Calculated properties

With GGA-PBEsol, we obtain for the band of the Si-O stretch of O bonded to Ru and Si (mixed with the bend of CH bonded to two C and Ru; C-C stretch of CH bonded to two C and Ru; 2 modes per cell) at the reacting site before the step O-Ru(C5H5)* + H2O → O-Ru(OH)* + CpH (earlier: RuCp2 binds at O-H and loses Cp as CpH) on α-cristobalite SiO2(101) with 4.9 single silanols per nm² (1.6 nm² cell) (remark: such values missed their lab check in r2SCAN+rVV10) an intensity-weighted ⟨ν̃_harm⟩ of 989 cm-1.